Simulation summary

Pr2Te4O11 (C2/c); HSE06+D3; unit-cell edge length a: 12.588 angstrom; b lattice parameter: 5.211 angstrom; lattice parameter c: 16.165 angstrom; angle between the a and c axes: 106.07 °